{"formula": "fluorite-type PtGa2", "sg": "Fm-3m", "xc": "DFT (PBEsol)", "C44 [GPa]": 29.03, "isotropic Poisson ratio (VRH)": 0.418, "speed of sound (longitudinal, polycrystalline) [km/s]": 3.879, "v_t (polycrystal) [km/s]": 1.455, "θ_D from elastic constants [K]": 190.2}
{"formula": "PdTe", "sg": "No. 194", "case": "same cell size and shape as ScTe", "xc": "RPBE", "DOS near E_F (about ±0.2 eV) [states/eV per atom]": 0.670}
{"formula": "rock-salt YAs", "sg": "No. 225", "case": "ε_biax = -4.5% in the (001) plane", "xc": "DFT (PBE)", "remark": "doubtful", "ω_p (basal plane) [eV]": 2.929}
{"formula": "IrRu", "sg": "No. 123", "xc": "DFT (PBEsol)", "mass density [g/cc]": 17.79, "mean nearest-neighbor separation [angstrom]": 2.683, "mean separation ⟨d⟩ between iridium and its 12 closest neighbors [angstrom]": 2.685, "mean separation ⟨d⟩ between ruthenium and its 12 closest neighbors [angstrom]": 2.685}
{"formula": "AlScYN3", "sg": "No. 156", "case": "ε_biax = -3% in the (0001) plane", "xc": "DFT (PBEsol)", "lattice strain Δd/d_0 of the (0001) planes [%]": 1.366}
{"formula": "NbRuN2", "sg": "No. 164", "xc": "DFT (PBEsol)", "mean atomic volume [Å3/atom]": 10}
{"formula": "half-Heusler SnNiTi", "xc": "DFT (PBE)", "harmonic average of the effective mass of holes over crystal directions [m₀]": 0.946}
{"formula": "VZrSi2", "sg": "No. 123", "xc": "SevenNet-l3i5 (machine-learned potential)", "remark": "without LO-TO splitting", "highest Γ-point phonon frequency [cm⁻¹]": 469}